Calculations on NO adsorbed on Mo(111) (slab cell with a surface area of 1.2 nm²) with optB88-vdW//rev-vdW-DF2 (remark: at best metastable in rev-vdW-DF2) yield a mean adsorption energy (per adsorbate, negative for favorable adsorption) at a surface density of 6.7 nm⁻² of -3.45 eV.

With optB88-vdW//rev-vdW-DF2, we obtain for an adlayer of NO on Al/Ni-terminated NiAl(110) (0.94 nm² cell) (remark: not checked against measurements) a mean adsorption energy (per adsorbate, negative for favorable adsorption) at a surface density of 17.0 nm⁻² of -1.16 eV.

With r2SCAN+rVV10//rev-vdW-DF2, we obtain for an adlayer of NH3 on Al/Co-terminated CoAl(110) (0.91 nm² cell) (remark: not checked against measurements; a forced packing, past saturation; the slab's lower magnetic state isn't used) a mean adsorption energy (per adsorbate, negative for favorable adsorption) at a surface density of 7.7 nm⁻² of -0.51 eV and a mean adsorption energy (per adsorbate, negative for favorable adsorption) at a surface density of 8.8 nm⁻² of -0.40 eV.

With rev-vdW-DF2, we obtain for N(CH<sub>3</sub>)<sub>3</sub> adsorbed on Co(0001) (slab cell with a surface area of 0.85 nm²) (remark: not checked against measurements) a mean adsorption energy (per adsorbate, negative for favorable adsorption) at a surface density of 1.2 nm⁻² of -1.01 eV and a mean adsorption energy (per adsorbate, negative for favorable adsorption) at a surface density of 2.4 nm⁻² of -0.79 eV.

With r2SCAN+rVV10//rev-vdW-DF2, we obtain for N(CH<sub>3</sub>)<sub>3</sub> adsorbed on Ru(0001) (slab cell with a surface area of 1.02 nm²) a mean adsorption energy (per adsorbate, negative for favorable adsorption) at a surface density of 1.0 nm⁻² of -1.56 eV, a mean adsorption energy (per adsorbate, negative for favorable adsorption) at a surface density of 2.0 nm⁻² of -1.33 eV and a mean adsorption energy (per adsorbate, negative for favorable adsorption) at a surface density of 2.9 nm⁻² of -1.14 eV.

With RPBE//rev-vdW-DF2, we obtain for an overlayer of CO on Al-terminated RuAl(100) (slab cell with a surface area of 1.07 nm²) (remark: not checked against measurements) a mean adsorption energy (per adsorbate, negative for favorable adsorption) at a surface density of 0.9 nm⁻² of -0.59 eV, a mean adsorption energy (per adsorbate, negative for favorable adsorption) at a surface density of 5.6 nm⁻² of -0.55 eV, a mean adsorption energy (per adsorbate, negative for favorable adsorption) at a surface density of 7.4 nm⁻² of -0.53 eV, a mean adsorption energy (per adsorbate, negative for favorable adsorption) at a surface density of 11.2 nm⁻² of -0.41 eV, a mean adsorption energy (per adsorbate, negative for favorable adsorption) at a surface density of 13.0 nm⁻² of -0.20 eV and a mean adsorption energy (per adsorbate, negative for favorable adsorption) at a surface density of 14.9 nm⁻² of 0.01 eV.

With optB88-vdW//rev-vdW-DF2, we obtain for CO on Si-terminated t-MoSi<sub>2</sub>(112) (slab cell with a surface area of 1.24 nm²) (remark: not checked against measurements; the surface itself rearranges; at best metastable in rev-vdW-DF2) a mean adsorption energy (per adsorbate, negative for favorable adsorption) at a surface density of 11.3 nm⁻² of -0.55 eV and a mean adsorption energy (per adsorbate, negative for favorable adsorption) at a surface density of 14.5 nm⁻² of -0.36 eV.

Calculations on surface-bound NO on the Al-terminated (001) plane of theta-phase CuAl<sub>2</sub> (slab cell with a surface area of 1.46 nm²) with r2SCAN+rVV10//rev-vdW-DF2 (remark: not checked against measurements; at best metastable in rev-vdW-DF2) yield a mean adsorption energy (per adsorbate, negative for favorable adsorption) at a surface density of 0.7 nm⁻² of -3.43 eV.

Calculations on NH<sub>3</sub> adlayer on the Al/Ir-terminated IrAl(110) surface (slab cell with a surface area of 1.02 nm²) with RPBE//rev-vdW-DF2 (remark: not checked against measurements; lies above a mixture of thinner and denser layers in rev-vdW-DF2) yield a mean adsorption energy (per adsorbate, negative for favorable adsorption) at a surface density of 6.8 nm⁻² of 0.14 eV.

With r2SCAN+rVV10//rev-vdW-DF2, we obtain for an adlayer of tmeda on Ni/Si-terminated NiSi(010) (axes b < a < c) (1.16 nm² cell, tmeda: tetramethylethylenediamine) (remark: not checked against measurements; a wider cell binds a lone adsorbate more strongly) a mean adsorption energy (per adsorbate, negative for favorable adsorption) at a surface density of 0.9 nm⁻² of -1.88 eV.

Calculations on Zn adlayer on the Cu(111) surface (slab cell with a surface area of 0.9 nm²) with r2SCAN+rVV10//rev-vdW-DF2 (remark: not checked against measurements; lies above a mixture of thinner and denser layers in rev-vdW-DF2) yield a mean adsorption energy (per adsorbate, negative for favorable adsorption) at a surface density of 4.4 nm⁻² of -1.74 eV, a mean adsorption energy (per adsorbate, negative for favorable adsorption) at a surface density of 6.7 nm⁻² of -1.77 eV, a mean adsorption energy (per adsorbate, negative for favorable adsorption) at a surface density of 8.9 nm⁻² of -1.83 eV, a mean adsorption energy (per adsorbate, negative for favorable adsorption) at a surface density of 11.1 nm⁻² of -1.85 eV, a mean adsorption energy (per adsorbate, negative for favorable adsorption) at a surface density of 13.3 nm⁻² of -1.93 eV and a mean adsorption energy (per adsorbate, negative for favorable adsorption) at a surface density of 15.5 nm⁻² of -1.99 eV.

With rev-vdW-DF2, we obtain for an adlayer of chd on Ru/Si-terminated CsCl-type RuSi(110) (0.97 nm² cell, chd: 1,3-cyclohexadiene) (remark: not checked against measurements; a forced packing, past saturation) a mean adsorption energy (per adsorbate, negative for favorable adsorption) at a surface density of 4.1 nm⁻² of -0.33 eV.

With r2SCAN+rVV10//rev-vdW-DF2, we obtain for CH<sub>2</sub>CHCHCH<sub>2</sub> adsorbed on Ir(111) (slab cell with a surface area of 1.03 nm²) (remark: a forced packing, past saturation) a mean adsorption energy (per adsorbate, negative for favorable adsorption) at a surface density of 4.8 nm⁻² of -1.12 eV.

With r2SCAN+rVV10//rev-vdW-DF2, we obtain for the NO(ads) layer on C49-TiSi<sub>2</sub>(021) (Si-term., a < c < b) (slab cell with a surface area of 1.36 nm²) (remark: not checked against measurements; at best metastable in rev-vdW-DF2) a mean adsorption energy (per adsorbate, negative for favorable adsorption) at a surface density of 3.7 nm⁻² of -2.62 eV.

With RPBE//rev-vdW-DF2, we obtain for an overlayer of CH<sub>3</sub> on Al-terminated Al<sub>3</sub>Ti(110) (slab cell with a surface area of 1.4 nm²) (remark: not checked against measurements) a mean adsorption energy (per adsorbate, negative for favorable adsorption) at a surface density of 0.7 nm⁻² of -1.61 eV, a mean adsorption energy (per adsorbate, negative for favorable adsorption) at a surface density of 4.3 nm⁻² of -1.64 eV and a mean adsorption energy (per adsorbate, negative for favorable adsorption) at a surface density of 5.7 nm⁻² of -1.53 eV.

With r2SCAN+rVV10//rev-vdW-DF2, we obtain for AlCl adsorbed on Rh(211) (slab cell with a surface area of 1.07 nm²) (remark: not checked against measurements; the slab's lower magnetic state isn't used) a mean adsorption energy (per adsorbate, negative for favorable adsorption) at a surface density of 0.9 nm⁻² of -4.69 eV, a mean adsorption energy (per adsorbate, negative for favorable adsorption) at a surface density of 2.8 nm⁻² of -4.69 eV, a mean adsorption energy (per adsorbate, negative for favorable adsorption) at a surface density of 4.7 nm⁻² of -4.59 eV, a mean adsorption energy (per adsorbate, negative for favorable adsorption) at a surface density of 7.5 nm⁻² of -4.44 eV, a mean adsorption energy (per adsorbate, negative for favorable adsorption) at a surface density of 9.4 nm⁻² of -4.32 eV and a mean adsorption energy (per adsorbate, negative for favorable adsorption) at a surface density of 11.2 nm⁻² of -4.04 eV.